First-principles data

crystal  case  method  remark  result
freestanding (1̄11)-oriented monoclinic ZrO₂ (P21/c) thin film with a thickness of 6 cation layers  bare, doped with 1 Zn for Zr and 1 O vacancy per 44 Å² cell, dopants in the outermost cation layer  r²SCAN+rVV10  not checked against measurements  solution energy (taking up wurtzite ZnO and giving off monoclinic ZrO2) 0.415 eV per Zn; change on doping in the vacuum-level step (face near the dopants minus far face) 0.08 eV
unsupported ultrathin film of rutile-phase SnO₂ (P42/mnm) consisting of 6 cation planes parallel to (110)  2×1 cell, bare, doped with 1 Zn for Sn and 1 O vacancy per 43 Å² cell, dopants in the middle layers  r²SCAN+rVV10  not checked against measurements  solution energy (taking up wurtzite ZnO and giving off rutile SnO2) 2.385 eV per Zn; magnitude of the change on doping in the vacuum-level step 0.00 eV
freestanding (001)-oriented monoclinic Hf₀.₅Zr₀.₅O₂ (P21/c) thin film with a thickness of 6 cation layers  Hf and Zr in alternate planes, 2×1 cell, bare, doped with 1 Zn for Hf and 1 O vacancy per 53 Å² cell, dopants in the second cation layer at the face with the lower vacuum level before doping  LDA on r²SCAN+rVV10 geometries  not checked against measurements  solution energy (taking up wurtzite ZnO and giving off monoclinic HfO2) 0.848 eV per Zn; change on doping in the vacuum-level step (face with the higher vacuum level before doping minus face with the lower vacuum level before doping) -0.46 eV